We ran r2SCAN on P substituting for Ni at the Σ9 (221)[1-10] symmetric tilt grain boundary in CsCl-type NiAl (solute replacing Ni at 2.7 Å from the GB plane, coverage of 1 atom per 0.74 nm²) (remark: not checked against measurements) and found that its E_seg vs. substitutional solute in bulk NiAl (E_seg < 0: segregation favored) is -0.95 eV.
We ran r²SCAN-D4//PBE0-D3(BJ) on the gas-phase reaction TiH(NEt2)3 → Ti(NEt2)2 + HNEt2 (remark: not checked against measurements; the saddle lies below the separated products; the program warned about an electronic state; the products need a change of spin) and found that its ΔH‡_298K for a single step is 207.3 kJ/mol.
When a +2 charged peroxide defect (self-trapped holes) in melt-quenched amorphous InGaZnO4 (3 K/ps) (on atoms within a few Å of an O site at the top of the valence band, originally bonded to Ga at 1.84 Å, Ga at 1.90 Å, Zn at 1.97 Å, In at 2.22 Å) is calculated with HSE06 (remark: a learned potential made the glass; not checked against measurements, and a related check on crystals missed; one site in one model), the transition level ε(+2/0) measured down from the CBM is 1.74 eV and the transition level ε(+2/0) measured from the VBM is 0.92 eV.
When the band of the scissor of CH2 bonded to C and N (mixed with the antisymmetric deformation of CH3 bonded to N; antisymmetric deformation of CH3 bonded to C; the lower in wavenumber of 2 such; one mode per cell) at the reacting site after the step Hf(NEtMe)4 → Hf(NEtMe)3* + NEtMe* on bare α-quartz SiO2(0001), closed by siloxane bridges (1.4 nm² cell) is calculated with r²SCAN+rVV10 (remark: such values missed their lab check in r2SCAN+rVV10; the product may have lower forms), the band position (harmonic approximation) is 1458 1/cm.
We ran TASK on r²SCAN+rVV10 geometries on an MFM capacitor at 0 V (ferroelectric: tetragonal P4mm KNbO3 (001), both electrodes: Pd (001)) (17 cation planes thick, ending in NbO2, fcc Pd strained to fit the film, abrupt single-domain model) (remark: not checked against measurements; sensitive to the k-mesh; carriers spilled into the film in r2SCAN+rVV10, so barriers and fields reflect a pinned band edge, not the interface) and found that its out-of-plane electric field in the film (negative when opposite to the polarization) is -1.4 MV/cm.
When gaseous ZrClBr3 (name: tribromochlorozirconium) is calculated with CCSD(T)//ωB97X-D3(BJ), the vertical IP is 10.90 eV.
When an In atom (neighbours O at 2.07, 2.11, 2.16 and 2.21 Å; H at 1.80 Å; nearest metal Ga at 3.03 Å; 1.6 Å from the defect) at an O vacancy holding two H (charge +2; as one H on metal and a hydroxyl; the missing O was bonded to 2 In, 1 Ga and 1 Zn; nearest metals In at 1.6 Å, Ga at 2.4 Å, In at 2.5 Å, Zn at 2.8 Å and In at 3.7 Å) in amorphous In-Ga-Zn oxide (In:Ga:Zn = 4:1:1) is calculated with r²SCAN ΔSCF (remark: not checked against measurements; a learned potential made the glass; without the cell's charged background, about 0.2 eV higher per unit of positive charge), the In 3d XPS binding energy shift vs. the mean over In atoms in the defect-free film is 0.06 eV.
When adsorption system of Co(CO)3(NO) on hydroxylated HfO2(-111) (monoclinic phase), 2.3 terminal and 2.3 bridging OH nm^-2 (not dissociated, surface concentration 0.76E14 cm-2) is calculated with r²SCAN+rVV10 (remark: a bond of the surface opens), the surface deformation energy is 2.11 eV, the E_def(adsorbate) is 1.70 eV, the ΔE_int of the deformed adsorbate and slab is -4.84 eV and the nonlocal correlation contribution to the adsorption energy (dispersion) is -0.59 eV.
We ran PBE0-D3(BJ)//ωB97X-D3(BJ) on gaseous SnCl2(OMe2) (name: dichloro(dimethyl ether)tin) (remark: not checked against measurements) and found that its vertical IP is 9.12 eV, its adiabatic IE is 8.64 eV, its adiabatic electron affinity EA_ad (anion fragments into a weakly bound complex) is 1.17 eV and its VDE (anion optimizes to a loose complex of fragments) is 1.93 eV.
When magnesium-doped wurtzite ZnO (16.7% of cation sites) ((0001)-oriented film at -1% biaxial strain, single Zn40Mg8O48 special quasirandom structure) is calculated with r²SCAN+rVV10, the mean Bader charge on Zn atoms is 1.28 e, the mean Bader charge on Mg atoms is 1.73 e and the mean Bader charge on O atoms is -1.36 e.
We ran CCSD(T)//ωB97X-D3(BJ) on the gas-phase dissociation SnH3(OiPr) → SnH3 + OiPr (remark: not checked against measurements) and found that its dissociation energy at 0 K is 3.45 eV.
When the isolated neutral S–Ni diatomic system (lowest-energy electronic solution found, vs. two non-interacting atoms) is calculated with scalar-relativistic MP2 (remark: not checked against measurements), the V(r = 0.5 Å) is 857.6 eV, the V(r = 0.7 Å) is 272.3 eV, the V(r = 0.8 Å) is 151.5 eV, the V(r = 0.9 Å) is 87.45 eV, the V(r = 1 Å) is 52.13 eV and the V(r = 1.1 Å) is 31.09 eV.